First-principles data

tetragonal Hf5CoZn4 (P4/mmm), (110) surface plane, 4.6 Å thick film by v2-sregTM -> D(E) averaged from about 0.2 eV below to about 0.2 eV above EF 1.070 states/eV per atom